Computed values

According to DFT-PBEsol, Mg2FePd9 [#123] has a density of states within about 0.4 eV of the Fermi energy of 0.870 states/eV per atom, a spin polarisation in the vicinity of the Fermi level of -12.89 % and a highest spin moment of any atom of 3.219 μB.
At the DFT (r2SCAN) level, Re substituting for Sn in alpha-Sn [Fd-3m] (1 in 32) (remark: doubtful) shows a density of states within about 0.4 eV of the Fermi energy of 0.228 states/eV per atom.